DFT results

Within DFT-LDA, Rb2ZrBr3Cl3 in Fmm2 (remark: doubtful: it includes the strain energy of another functional's geometry) is found to have a formation energy referenced to the Fm-3m phases of Rb2ZrBr6 and Rb2ZrCl6 of 4.052 meV per atom.
Rb2ZrBrCl5 in I4mm was studied in DFT-LDA (remark: doubtful: it includes the strain energy of another functional's geometry), where its formation energy referenced to the Fm-3m phases of Rb2ZrBr6 and Rb2ZrCl6 equals 3.136 meV per atom.